crystal  symmetry  case  theory  remark  result
ordered Al0.2Ga0.8As  #160  -  r²SCAN  without LO-TO splitting  highest zone-center phonon frequency 376 cm-1
AlSi2Y2  #71  (001) biaxial strain, ε = -1%  r²SCAN  -  longest distance from Si to its first shell of neighbours 2.597 Å; strain normal to the (001) plane 0.587 %
AuHf4N2Sn  #187  -  PET-OMat-S (machine-learned potential)  -  volume 16.4 Å³/atom
Pb3MgSnTe5  R3m  -  PBEsol  -  volume 31.4 Å³/atom
ordered Ga0.25Al0.75As0.25Sb0.75  #156  ε_[0001] = +2.4%, uniaxial  r²SCAN  -  volume 28.2 Å³/atom
Cl6KMgSb  #149  -  PBEsol  -  volume 29.4 Å³/atom
ordered Cs0.5K0.5SbO2  #5  -  WC  -  mean electron effective mass 0.81 m_e
Br6CaLaNa  #143  -  PBEsol  -  static dielectric constant 11.5